{"compound": "Mg2C", "space_group": "Fm-3m", "system": "-1.2% uniaxial strain along [001]", "method": "GGA-PBEsol", "theoretical minimum vertical band gap [eV]": 1.533}
{"compound": "In3PAs2", "space_group": "Imm2", "method": "PET-MAD-S 1.6 (machine-learned potential)", "V/N [Å^3/atom]": 27.5}